First-principles data

Compound & Space group & System & Method & Remark & Result & experiment \\
\hline
ordered Sr$_{0.25}$Ca$_{0.75}$Zr$_{4}$C$_{3}$N$_{2}$(01-15) surface & R-3m, no. 166 & - & RPBE & - & adsorption energy of N by RPBE -0.50 eV & - \\
aluminum oxide (Al$_{7}$O$_{10}$) & C2/m, no. 12 & - & r2SCAN meta-GGA & - & volume 10 Å³/atom & - \\
KBaFeS4 & Pnma & - & r2SCAN+rVV10 & - & density 3.39 g/cm³; energy above competing phases 146 meV/atom; cohesive energy 4.08 eV/atom; states at Fermi level 0.28 per eV per atom & - \\
Bi1 K1 O5 S1(2 1 1) surface & I-4, no. 82 & - & r2SCAN meta-GGA & - & surface energy 0.1 J/m2 & - \\
gadolinium copper gold oxide (Gd$_{14}$Cu$_{13}$AuO$_{42}$) & R-3, no. 148 & - & r2SCAN meta-GGA & - & energy of formation -2.2 eV/atom & - \\
potassium lanthanum oxide (KLaO$_{2}$) & R-3m, no. 166 & (0001) face & r2SCAN meta-GGA & may be polar & surface energy 1.6 J/m2 & - \\
Al1 N4 P1 Zn2(1 1 0) surface & I-4, no. 82 & - & r2SCAN meta-GGA & may be polar & surface energy 2.5 J/m2 & - \\
intermetallic Zr$_{3}$Ga(1 1 8) surface & Pmma, no. 51 & - & r2SCAN meta-GGA & - & work function 4.0 eV & - \\
calcium molybdenum rhenium oxide (Ca$_{3}$MoRe$_{4}$O$_{20}$) & Cc, no. 9 & - & r2SCAN meta-GGA & - & density 5.20 g/cm³; energy above competing phases 29 meV/atom; cohesive energy 5.79 eV/atom & - \\
orthorhombic calcium hafnate & - & - & PBE0 & - & energy of formation -3.5 eV/atom & formation enthalpy = -433 kcal/mol (298 K) \\
hafnium nickel boride (HfNiB$_{2}$) & Cmcm, no. 63 & (1 0 1) face, nonmagnetic calculation & r2SCAN meta-GGA & - & surface energy 3.0 J/m2 & - \\
indium telluride (In$_{3}$Te$_{2}$) & R-3m, no. 166 & (0001) face & RPBE & - & adsorption energy of CO by RPBE -0.01 eV; adsorption energy of COOH by RPBE 0.56 eV; adsorption energy of CO less that of COOH by RPBE -0.57 eV & - \\